First-principles data

[r²SCAN+SOC] Ca2Ir3RhP4 (space group C222): density of electronic states g(E) within roughly 0.4 eV on either side of the Fermi level = 0.393 states/eV per atom
[r2SCAN meta-GGA] V6AlSn (space group Pm-3), indium-for-aluminum substitution, sublattice concentration 1/4: density of electronic states g(E) within roughly 0.4 eV on either side of the Fermi level = 1.277 states/eV per atom
[DFT (PBEsol)] WIr3 (space group Pm-3m), Mo substituting for W, 1 in 8: density of electronic states g(E) within roughly 0.4 eV on either side of the Fermi level = 0.754 states/eV per atom
[r2SCAN meta-GGA] La3Rh9B2Sb (space group P-3m1), chlorine-for-boron substitution, sublattice concentration 1/4: density of electronic states g(E) within roughly 0.4 eV on either side of the Fermi level = 0.583 states/eV per atom
[HISS] CaPt4P2 (space group P4_2/mnm): density of electronic states g(E) within roughly 0.4 eV on either side of the Fermi level = 0.361 states/eV per atom
[DFT (PBEsol)] ordered TaW0.5Mo0.5 (space group Fm-3m): density of electronic states g(E) within roughly 0.4 eV on either side of the Fermi level = 0.715 states/eV per atom
[r²SCAN+SOC] Ti3Pd5 (space group P4/mmm), hafnium-for-titanium substitution (next to 9 Pd and 5 Ti), sublattice concentration 1/12: density of electronic states g(E) within roughly 0.4 eV on either side of the Fermi level = 0.670 states/eV per atom
[optB86b-vdW] Ti6Co2NiPd3 (space group Cmmm): density of electronic states g(E) within roughly 0.4 eV on either side of the Fermi level = 1.235 states/eV per atom
[r²SCAN+SOC] ZrTe (space group P-6m2), calcium-for-zirconium substitution, with 12.5% calcium: density of electronic states g(E) within roughly 0.4 eV on either side of the Fermi level = 0.542 states/eV per atom
[DFT (PBEsol)] Sn3Ge2Si7 (space group Cm), neutral Si vacancy (site 3 of 7), 36-atom cell: density of electronic states g(E) within roughly 0.4 eV on either side of the Fermi level = 0.132 states/eV per atom
[N12] MgTi2Pd4Zn (space group R-3m): density of electronic states g(E) within roughly 0.4 eV on either side of the Fermi level = 0.898 states/eV per atom
[rev-vdW-DF2] Co2AlSi2 (space group P-3m1), copper-for-cobalt substitution, sublattice concentration 1/12: density of electronic states g(E) within roughly 0.4 eV on either side of the Fermi level = 0.278 states/eV per atom
[DFT (PBEsol)] Nb3Mn8Si (space group P3m1), neutral manganese vacancy defect (next to 6 Mn), supercell size: 36 atoms: density of electronic states g(E) within roughly 0.4 eV on either side of the Fermi level = 1.240 states/eV per atom, spin polarisation near the Fermi level = 0.49 %, net μ_spin per cell = 0.277 Bohr magnetons, largest local spin magnetic moment μ_spin = 0.315 Bohr magnetons
[r2SCAN meta-GGA] TiAl3-type Pd3In (space group I4/mmm), tungsten-for-indium substitution, sublattice concentration 1/8: density of electronic states g(E) within roughly 0.4 eV on either side of the Fermi level = 0.459 states/eV per atom
[r2SCAN meta-GGA] CaCoSi (space group P4/nmm), gold-for-cobalt substitution, sublattice concentration 1/8: density of electronic states g(E) within roughly 0.4 eV on either side of the Fermi level = 0.561 states/eV per atom
[DFT (PBEsol)] ordered BaAg2Sb0.5As1.5 (space group C222): density of electronic states g(E) within roughly 0.4 eV on either side of the Fermi level = 0.304 states/eV per atom
[MS-PBEl] La4GeAs2 (space group I-42d), lead-for-germanium substitution, sublattice concentration 1/4: density of electronic states g(E) within roughly 0.4 eV on either side of the Fermi level = 0.766 states/eV per atom
[r²SCAN+SOC] Ba2RhPdGa (space group P4/nmm), rubidium-for-barium substitution (10-fold site), with 25% rubidium: density of electronic states g(E) within roughly 0.4 eV on either side of the Fermi level = 0.430 states/eV per atom
[HSE06 hybrid DFT] TiNb2Ge6 (space group C222), neutral Ge vacancy (next to 5 Ge, 2 Nb and 3 Ti), 36-atom cell: density of electronic states g(E) within roughly 0.4 eV on either side of the Fermi level = 0.302 states/eV per atom
[DFT-LDA] RhCoAl2 (space group Fm-3m), neutral rhodium vacancy defect, supercell size: 32 atoms: density of electronic states g(E) within roughly 0.4 eV on either side of the Fermi level = 0.352 states/eV per atom
[rev-vdW-DF2] Pd5ZnSe (space group P4/mmm), silver-for-palladium substitution (12-fold site), sublattice concentration 1/20: density of electronic states g(E) within roughly 0.4 eV on either side of the Fermi level = 0.320 states/eV per atom
[HSE06 hybrid DFT] Sc3AlO (space group Pm-3m), germanium-for-aluminum substitution, sublattice concentration 1/8: density of electronic states g(E) within roughly 0.4 eV on either side of the Fermi level = 0.571 states/eV per atom
[HSE06+D3(BJ)] ordered Zr0.5Ti0.5SnS4 (space group P2/m) (remark: doubtful: the average over energy may be far from the value at the Fermi level itself, and can even change the other way): density of electronic states g(E) within roughly 0.4 eV on either side of the Fermi level = 0.029 states/eV per atom
[HSE06 hybrid DFT] BaNi4O8 (space group R-3m), manganese-for-nickel substitution (site 1 of 2), sublattice concentration 1/8 (remark: doubtful: the cells may differ in a second way, such as a distortion that only some of them made, so their differences needn't come from the stated change): density of electronic states g(E) within roughly 0.4 eV on either side of the Fermi level = 0.004 states/eV per atom